DFT results

Calculations on V dissolved in cubic NiAl (nickel monoaluminide) [Pm-3m] (chemical-potential range limited by precipitation of the pure elements or by vacancies forming spontaneously, without other compounds as competing phases) with PBEsol on r2SCAN geometries (remark: the same calculation in r2SCAN missed its lab check; this route is in doubt) yield an equilibrium activation energy of diffusion by Ni vacancies, from its most stable site (Ni-rich) of 5.65 eV and an equilibrium activation energy of diffusion by Ni vacancies, from its most stable site (Al-rich) of 2.62 eV.